DFT results

InPt2Ca2Ge3 in Cm; r2SCAN; DOS(EF): 0.36 per eV per atom
InPt5Ge in P4/mmm; r2SCAN (remark: metallic, and in good metals electrons carry most of the heat); carrier thermal conductivity at 300 K according to the Wiedemann–Franz law: 45 W/(m·K); bulk/shear modulus ratio: 3.02; vl: 4.25 km/s; transverse elastic wave velocity vt: 2.04 km/s; average sound velocity: 2.29 km/s; θ_Debye: 269 K; minimum lattice thermal conductivity: 0.72 W/(m·K)